Computed values

compound, symmetry, case, theory, result, measured
RhGeP, "Pmn21, No. 31", -, r2SCAN, crystal density 7.25 g/cm³; formation energy with respect to competing phases 55 meV/atom; cohesive energy (E_coh) 4.74 eV/atom; D(EF) 0.20 per eV per atom, -
SrGeN2, "I-42d, No. 122", -, HSE06, calculated VBM–CBM gap 3.9 eV, -
GaAu2Sc, "Fm-3m, No. 225", (111) surface plane, r²SCAN+rVV10, specific surface energy 1.4 J/m², -
Hg2Ta2Ti2C3, "P-3m1, No. 164", -, r²SCAN+rVV10, formation enthalpy -0.7 eV/atom, -
rubidium peroxide (Rb2O2), "Immm, No. 71", -, r2SCAN, formation enthalpy -1.1 eV/atom, formation enthalpy -472 kJ/mol (298 K)
CoTa2, "I4/mcm, No. 140", "(110) surface plane, no spin", r2SCAN, specific surface energy 3.0 J/m², -
ScEuF5, "Immm, No. 71", -, r2SCAN, calculated direct band gap 0.57 eV, -
V2Si2O9, "Pmn21, No. 31", -, r2SCAN, volume 19 Å3/atom, -